* ZnO (wurtzite), Mg content 50% of cation sites, (0001) film, in-plane biaxial strain 0%, a single quasi-random Zn24Mg24O48 configuration: r²SCAN+rVV10 ECN(Zn) 4.0, average bond length of Zn 1.974 Å, ECN(Mg) 4.0, average bond length of Mg 1.963 Å, ECN(O) 4.0, average bond length of O 1.968 Å
* layered hexagonal (held flat) ZnO with Ca on 33.3% of the cation sites, stress-free, one quasi-random Zn32Ca16O48 cell: r²SCAN+rVV10 ECN(Zn) 4.2, average bond length of Zn 2.037 Å, ECN(Ca) 4.8, average bond length of Ca 2.244 Å, ECN(O) 4.2, average bond length of O 2.094 Å
* tetragonal (P42/nmc) Hf0.5Zr0.5O2 with Zn on 3.12% of the cation sites and compensating vacancies on 1.56% of the O sites, clamped to the polar phase's (111) plane at -2% biaxial strain, in its own lowest orientation, one quasi-random Zr16Hf15ZnO63 cell: r²SCAN+rVV10 (remark: the tetragonal cell is distorted, and is tetragonal only on average) ECN(Zn) 3.7, average bond length of Zn 1.969 Å, ECN(Hf) 6.4, average bond length of Hf 2.117 Å, ECN(Zr) 6.5, average bond length of Zr 2.144 Å
* wurtzite ZnO with Mg on 33.3% of the cation sites, (0001) film at 0% biaxial strain, one quasi-random Zn32Mg16O48 cell: r²SCAN+rVV10 ECN(Zn) 4.0, average bond length of Zn 1.971 Å, ECN(Mg) 4.0, average bond length of Mg 1.960 Å, ECN(O) 4.0, average bond length of O 1.968 Å
* layered hexagonal ZnO doped with 16.7 cat% Mg, held flat, epitaxially strained to the (0001) plane of the wurtzite phase at +2% biaxial strain, single Zn40Mg8O48 SQS: r²SCAN+rVV10 ECN(Zn) 3.6, average bond length of Zn 1.933 Å, ECN(Mg) 4.2, average bond length of Mg 1.962 Å, ECN(O) 3.7, average bond length of O 1.938 Å